Calculated properties

With r2SCAN meta-GGA, we obtain for RbLaHf2O6 in R32 a calculated density of 8.07 g/cc and an E_coh per atom of 6.92 eV per atom. With r2SCAN meta-GGA, we obtain for cubic BiF3 a calculated density of 9.49 g/cc, a signed distance to the hull of all other phases (positive above) of 224 meV/atom and an E_coh per atom of 3.62 eV per atom. In the lab, it shows a density of 8.3 g/cm³ (cubic, 298 K). In the lab, BiF3 (phase not stated) shows a cohesive energy of 3.47 eV per atom (heats of formation). Calculations on CaCo3O4 in Pnma with r2SCAN+U yield a calculated density of 4.48 g/cc. Calculations on As2 Cs3 In1 in #72 with r2SCAN+rVV10 yield a calculated density of 4.66 g/cc and an E_coh per atom of 2.48 eV per atom.